Calculated properties

Formula & Symmetry & Case & Method & Remark & Result \\
\hline
In4Al2B2Sb3As5 & Amm2 & - & SCAN & doubtful: it includes the strain energy of another functional's geometry & heat of formation -0.06 eV atom⁻¹ \\
Re2O4Cl5 & P1 & +1.5% biaxial strain in the (001) plane & DFT (PBEsol) & doubtful & harmonic average of the effective mass of holes over crystal directions 5.495 m_e \\